Calculated properties

When BPON₂ [#4] is calculated with r²SCAN, the magnetic moment per atom is 0.0 Bohr magnetons per atom. We ran GGA-PBEsol on GaAl₂C [#156] and found that its atomic volume is 14 Å^3/atom. We ran r2SCAN+rVV10 on the (0001) face of 2H-CrS₂ and found that its specific surface energy is 0.2 J m⁻². When Be3P2 [P213] (carriers: electrons) is calculated with a model fitted to full electron-phonon transport (PBEsol, on bands fitted to HSE06's), the highest direction-averaged electron power factor (PF), modelled by a fit to full matrix elements is 24 μW/(cm K²).